Simulation summary

compound & case & method & highest occupied level of the slab relative to the vacuum level before reaction [eV] & E_LUMO − E_vac of the slab before reaction [eV] & outward dipole moment of the cell at the TS relative to the unreacted surface [e Å] \\
\hline
α-cristobalite SiO2(101) surface with 4.9 single silanols/nm² & etch step (*O)3SiF + H2(g) → (*O)2SiHF + *OH (H2 breaking the Si-O back bond), cell area 1.63 nm² & r²SCAN+rVV10 & -8.21 & -1.53 & -0.03 \\